Calculated properties

Task: estimate the r2SCAN+rVV10 result for a (102) slab of thorium arsenide ThAs$_{2}$ (Pnma).
Answer: work function 4.24 eV

Task: estimate the r2SCAN+rVV10 result for a (2$\bar{1}$$\bar{1}$2) slab of silver titanium tantalum sulfide AgTi$_{2}$TaS$_{6}$ (P$\bar{3}$1m).
Answer: work function 5.05 eV

Q: What does r2SCAN+rVV10 give for a (100) slab of scandium telluride ScTe (Fm$\bar{3}$m)?
A: The work function is 3.52 eV.

Q: What does r2SCAN+rVV10 give for a (10$\bar{2}$) slab of yttrium phosphide YP$_{2}$ (P2$_{1}$/c)?
A: The work function is 4.43 eV.